Task: estimate the DFT (r2SCAN) result for a (301)-oriented Co8Ge surface (I4/mmm) (Co8Ge-terminated, with Co8Ge beneath).
Answer: work function 4.9 eV

Task: estimate the DFT (r2SCAN) result for a (110)-oriented In6Y11Ge4 surface (I4/mmm) (Y4In-terminated, with Y5Ge2 beneath).
Answer: work function 3.2 eV

Q: What does DFT (r2SCAN) give for the (010) surface of La5V3O7Se6 (Pmmn) (ending in O over LaOSe)?
A: The work function is 3.9 eV.

Q: What does DFT (r2SCAN) give for a (110)-oriented Sn4Pd surface (Ccce) (Sn-terminated, with Sn and Pd beneath)?
A: The work function is 4.2 eV.

Q: What does DFT (r2SCAN) give for a (100)-oriented Al2Pd3Mg surface (P4/mmm) (terminated by half a plane of MgAl2, with 3 Pd beneath)?
A: The work function is 3.6 eV.

Task: estimate the DFT (r2SCAN) result for a (001)-oriented Ta2ZrN surface (P4/nmm) (ZrN-terminated, with Ta beneath).
Answer: work function 2.9 eV

Task: estimate the DFT (r2SCAN) result for a (210)-oriented GaCa3O surface (Pm-3m) (Ca2O-terminated, with CaGa beneath).
Answer: work function 2.5 eV

Q: What does DFT (r2SCAN) give for the (100) surface of Zr3Al (Pm-3m) (ending in 2 Zr over ZrAl)?
A: The work function is 4.0 eV.

Task: estimate the DFT (r2SCAN) result for a (20-21)-oriented Mg3Yb4H14 surface (P-62m) (terminated by 3 H (out of 5 H), with H beneath).
Answer: work function 2.7 eV

Task: estimate the DFT (r2SCAN) result for the (011) surface of Ho2AlSi2 (Immm) (ending in half a plane of Al over HoSi).
Answer: work function 3.9 eV

Q: What does DFT (r2SCAN) give for a (110)-oriented CdCo3N surface (Pm-3m) (terminated by half a plane of Co, with CoCdN beneath)?
A: The work function is 4.5 eV.

Task: estimate the DFT (r2SCAN) result for the (100) surface of MgTiCo4 (F-43m) (ending in 2 Co over Ti).
Answer: work function 4.3 eV

Q: What does DFT (r2SCAN) give for the (10-11) surface of YFeCo3B (P6/mmm) (ending in half a plane of Y over Fe)?
A: The work function is 3.6 eV.

Q: What does DFT (r2SCAN) give for the (001) surface of W2C (Pbcn) (ending in half a plane of W over C)?
A: The work function is 4.5 eV.
In the lab, W2C (phase not stated) shows a work function of 4.58 eV (Richardson value, A = 190 A/cm2K2, thermionic emission).

Q: What does r²SCAN+rVV10 give for a (0001)-oriented Sb16Te3 surface (R-3m) (Sb-terminated, with Sb, Sb, Sb, Sb, Sb, Sb, Sb, Sb, Sb, Sb, Sb and Sb beneath)?
A: The work function is 4.3 eV.

Q: What does DFT (r2SCAN) give for a (10-10)-oriented Zn3Ag2Y surface (P6/mmm) (terminated by half a plane of Ag, with 2 Zn beneath)?
A: The work function is 4.0 eV.

Q: What does DFT (r2SCAN) give for a (110)-oriented Hf2Sc3Si4 surface (P41212) (Sc5Si4-terminated, with 2 Si beneath)?
A: The work function is 4.2 eV.

Q: What does DFT (r2SCAN) give for a (001)-oriented double perovskite ReMgSr2O6 surface (Sr2O2-terminated, with MgReO4 beneath)?
A: The work function is 2.4 eV.

Q: What does DFT (r2SCAN) give for a (001)-oriented AlZnLa2 surface (P4/mmm) (Zn-terminated, with La beneath)?
A: The work function is 4.1 eV.

Q: What does DFT (r2SCAN) give for a (100)-oriented Zr5BN4 surface (I4/m) (terminated by half a plane of ZrB, with ZrN beneath)?
A: The work function is 2.9 eV.

Q: What does DFT (r2SCAN) give for a (100)-oriented Tl3Ho surface (Pm-3m) (terminated by half a plane of Tl, with HoTl beneath)?
A: The work function is 4.0 eV.

Task: estimate the r²SCAN+rVV10 result for the (0001) surface of YbCd2Sb2 (P-3m1) (ending in Cd over Sb).
Answer: work function 3.5 eV

Task: estimate the DFT (r2SCAN) result for a (01-12)-oriented Pt3B2 surface (R-3c) (Pt-terminated, with B beneath).
Answer: work function 5.3 eV

Task: estimate the DFT (r2SCAN) result for the (101) surface of LuZrSb (I4/mmm) (ending in half a plane of Zr over Lu).
Answer: work function 3.2 eV